The (110) surface of MnFe8 [I4/mmm] (11.8 Å film) was studied in SOGGA, where its density of states within about 0.2 eV of the Fermi level equals 1.145 states/eV per atom, its spin polarisation near the Fermi level equals 28.71 % and its largest spin moment on one atom equals 2.402 μB. Within PBEsol, the neutral Li interstitial (Li$_\text{i}$) in Mo$_3$Na$_2$O$_{16}$Te$_3$ [C2] (periodic cell with 24 atoms) (remark: doubtful: the result may have an error that comes from the set-up or the analysis) is found to have a largest spin moment on one atom of 0.251 μB. Within HSE06, Cs$_2$F$_6$GaRb(110) [Fm$\bar{3}$m] (t$_{film}$ = 12.9 Å) is found to have a surface energy of 0.30 J/m². Within r2SCAN+D3(BJ), the (100) surface of Cs2HgSnTe4 [I-42m] (4.5 Å film) is found to have an ionization energy of 5.25 eV. CuPd$_3$Pt$_2$(110) [P4/mmm] (t$_{film}$ = 7.8 Å) was studied in r²SCAN, where its surface energy equals 1.83 J/m². A two-dimensional crystal of ordered WSe$_{0.5}$Te$_{1.5}$ [P2/m] (1 ML) was studied in rVV10 (remark: doubtful), where its ionization energy equals 5.02 eV. As substituting for Se (As$_\text{Se}$) (site 4 of 4) in MgSe$_2$TeZn$_2$ [P3m1] (site fraction 1/12) was studied in r²SCAN, where its lattice constant a equals 4.154 Å, its lattice constant c equals 20.74 Å, its mean distance from the doped site to its 4 nearest neighbours equals 2.454 Å and its change in volume per atom equals -0.385 %. Within LDA, Li substituting for Hf (Li$_\text{Hf}$) in Co$_2$HfSi$_2$ [I4/mmm] (site fraction 1/5) (remark: doubtful: it includes the strain energy of another functional's geometry) is found to have a substitution energy of 2.14 eV.